First-principles data

O vacancy near the Al2O3/Ga-terminated GaAs(001) interface, 2.5 Å into the amorphous Al2O3 from interface 1, the upper cation-terminated (001) face of GaAs against Al2O3, total charge +1, reaction: H in the O vacancy → the vacancy + H on a nearby anion / HISS + transition-state theory with a kT/h prefactor (remark: one path at one site in one model; not checked against measurements) / log10(k_f/s⁻¹) with zero-point energy correction at 125 °C -12.2 / log10(k_f/s⁻¹) with zero-point energy correction at 400 °C -1.7